Computed values

[r2SCAN meta-GGA] ilmenite-type ZnSnO₃ in R-3: mean Bader basin volume V_Bader of Zn = 9.4 Å3, mean Bader basin volume V_Bader of Sn = 10.1 Å3, mean Bader basin volume V_Bader of O = 12.5 Å3